tetragonal Pd2Cu3 in P4/mmm / DFT (r2SCAN) / magnetic moment 0.00 μB per atom
Ni5Ga3 in Cmmm / DFT (r2SCAN) / magnetic moment 0.00 μB per atom